## beta-Si3N4 (P63/m), C on Si's site next to Ti on Si's site, charge +1, spin 1/2, about C1 symmetry, nucleus: N with 3 Si at 1.74 to 1.75 Å, 2.81 Å from the atom with the most spin
DD-PBE0 on HSE06 geometries results
isotropic ¹⁴N hyperfine coupling a: 5.51 MHz
axial ¹⁴N hyperfine coupling b (A∥ = a + 2b): 3.41 MHz
quadrupole coupling eQVzz/h of ¹⁴N: -1.93 MHz
net spin on the atom (in its Voronoi cell): 0.058 electrons

## amorphous In-Ga-Zn oxide (In:Ga:Zn = 2:3:1), O atom (bonded to 1 Ga and 2 Zn; 2.91 Å from the defect) at interstitial H (charge -1; as H on metal; nearest metals In at 1.7 Å, Zn at 2.7 Å, Zn at 2.9 Å, Ga at 3.3 Å and Ga at 3.8 Å)
DFT (r2SCAN) results
remark: not checked against measurements; a learned potential made the glass; usually not the lowest form at this charge; includes a lasting rearrangement of the glass; without the cell's charged background, about 0.2 eV higher per unit of positive charge; with the core hole its sign may differ
initial-state O 1s binding-energy shift (relative to its element's mean in the defect-free film): -0.84 eV
initial-state O 1s binding-energy shift (relative to the same atom without the defect): -0.36 eV

## atomic H adsorbed on Si-terminated IrSi(011) (axes b < a < c) precovered with 5.7 F per nm², 1.57 nm² cell
r2SCAN+rVV10//rev-vdW-DF2 results
remark: the same calculation in rev-vdW-DF2 missed its lab check on clean surfaces; the surface itself rearranges; an adsorbed state may be short-lived; the layer has a lower arrangement that the search missed
formation energy (against H2(g)): -0.90 eV
change in adsorption energy from the clean surface (positive if weaker): -0.37 eV

## O vacancy near the o-Hf₀.₅Zr₀.₅O₂(100)/a-Al₂O₃ interface, 1.3 Å into the amorphous Al2O3 from interface 1, total charge 0, reaction: the O vacancy + H2 → 2 H on its cations
r2SCAN+rVV10 results
remark: one path at one site in one model; the H2 is bound to the site; not checked against measurements
energy of the transition state relative to the neutral site alone and H2 in the gas: 1.43 eV
energy of the final state relative to the neutral site alone and H2 in the gas: -0.73 eV

## MgZnO2 (Pmc21), Nb on Zn's site, an ordered alloy
DD-RSH-CAM results
emission width at 300 K (hole capture at charge +2): 0.84 eV

## amorphous In-Ga-Zn oxide (In:Ga:Zn = 3:2:1), O atom (bonded to 2 In and 1 Ga at 1.86 to 2.12 Å), defect-free, quenched sample 7
LAK on r2SCAN geometries results
remark: such values missed their lab check; a learned potential made the glass
quadrupole coupling C_Q of ¹⁷O: 5.55 MHz

## hydroxylated monoclinic HfO₂(-111) with terminal and bridging OH densities of 2.3 and 2.3 nm⁻² respectively, band of the bend of OH bonded to two Hf (mixed with the Hf-O stretch of OH bonded to Hf; the 5th highest in wavenumber of 7 such; one mode per cell) at the reacting site before the step O-H* + O-Hf(OH)3* → (O)2Hf(OH)2* + H2O (earlier: HfCl4 binds at O-H and loses Cl as HCl, then H2O replaces the grafted group's Cl with OH, releasing HCl (three times)), 1.3 nm² cell
r2SCAN+rVV10 results
share of the named motion in the band: 77 %

## an extra Sb atom in amorphous Ru50Ta50, relaxed from the largest voids, mean over sites
PBEsol on r2SCAN geometries results
remark: the same calculation in r2SCAN missed its lab check; a learned potential made the glass; single hops understate the barrier to diffusion
barrier of the easiest single hop: 1.58 eV